DFT results

With DFT (PBEsol), we obtain for the band of the O-H stretch of weakly hydrogen-bonded OH bonded to Si (the 2nd highest in wavenumber of 3 such; one mode per cell) at the reacting site after the step Zr-O-H* + HfCl4 → Zr-O-HfCl3* + HCl (earlier: ZrCl4 binds at O-H and loses Cl as HCl, then H2O replaces the grafted group's Cl with OH, releasing HCl (three times)) on hydroxylated (101) face of α-cristobalite SiO2 with 4.9 OH nm⁻² present as single silanols (A_cell = 1.6 nm²) (remark: the product may have lower forms) an average interatomic distance in the bonds that stretch of 0.981 angstrom.
Calculations on the band of the symmetric Ru-C stretch of CH bonded to two C and Ru (one mode per cell) at the reacting site after the step RuCp2 → C10H9Ru* + H* (RuCp2 dissociates at a C-H bond of a ring) on Ru(0001) with a (2×2) O adlayer at quarter-monolayer coverage in hcp hollows (A_cell = 1.0 nm²) with DFT (PBEsol) (remark: the product may have lower forms) yield an average interatomic distance in the bonds that stretch of 2.170 angstrom.